crystal; system; theory; remark; Si-Cl distance at the transition state (a bond that the reaction forms) [Å]; Ge-Cl distance at the transition state (a bond that the reaction breaks) [Å]; Si-Ge distance at the transition state (a bond that the reaction breaks) [Å]; lower bound on the transition state's imaginary frequency [cm-1]
mono-Cl-terminated Si(100)-(2×1) (one Cl bonded to each dimer atom); "etch step (*Ge)SiCl3 + *Ge-Cl → *Ge-*Ge + SiCl4(g) (SiCl4 leaving, with a neighbour's Cl; once the site has reacted with 2 Cl2; Ge in place of three of the site's Si neighbours), A = 1.18 nm² per surface cell"; r²SCAN+rVV10; includes the strain of a crowded layer; 2.28; 2.37; 3.30; 95